DFT results

- CsInBr3 (space group Fm-3m, cubic): HSE06 hybrid DFT computed smallest direct gap 2.309 eV
- InClBr2 (space group C2), sheet, 3 layers: r2SCAN meta-GGA computed smallest direct gap 3.636 eV
- LaCoPoO6 (space group P312): DFT (PBEsol) computed smallest direct gap 0.916 eV
- LaNiBi (space group F-43m, cubic): HSE06 hybrid DFT computed smallest direct gap 1.437 eV, hole mass (harmonic mean over directions) 0.169 m_e